[DFT (PBEsol)] NaLiAu2Ge2 (Imm2), neutral Au vacancy, 24-atom cell: average DOS within approximately ±0.4 eV of the Fermi level = 0.284 states/eV per atom